Simulation summary

Crystal  Space group  Functional  Remark  Result
MgK2ZnH5F  I4mm  hybrid DFT (HSE06)  -  calculated bandgap 1.96 eV
VTi₂  #164  DFT (r2SCAN)  -  N(E) within ~0.2 eV of EF 1.811 states/eV per atom; Fermi velocity averaged over the Fermi surface 2.231 10⁵ m/s; ħω_p (directional average) 4.633 eV; intraband plasma energy for polarisation parallel to the basal plane 4.172 eV; bare c-axis plasma frequency ωp,c 5.438 eV; directionally averaged resistivity–mean free path product 6.459 10⁻¹⁶ Ω m²
HgAg₂GeS₂Se₂  #42  WC  -  calculated bandgap 0.00 eV
SnMgO₃  #12  evGW0@r2SCAN  -  calculated Eg (direct) 4.758 eV
MoSi2-type FeAl2  I4/mmm  DFT (r2SCAN)  -  average volume per atom 12.4 Å³/atom
RhSrSi₆  #123  PET-MAD-S 1.6 (machine-learned potential)  without LO-TO splitting  maximum zone-center phonon frequency (no LO-TO splitting) 440 cm⁻¹
SnGaAgS₄  #82  hybrid DFT (HSE06)  doubtful: it includes the strain energy of another functional's geometry  heat of formation -0.54 eV per atom
LaYS2  R3m  PET-OMat-S (machine-learned potential)  without LO-TO splitting  maximum zone-center phonon frequency (no LO-TO splitting) 289 cm⁻¹